First-principles data

We ran r2SCAN on ZnCdPbMgTe4 (space group P2/m, no. 10) and found that its lowest optical phonon frequency at Γ (imaginary shown as negative) is -65.94 1/cm.
When TaLaSi (space group P4/nmm, no. 129) (constrained to the LaZrSi lattice) is calculated with LAK, the electronic DOS in a window of about ±0.2 eV centered on the Fermi energy is 0.762 states/eV per atom.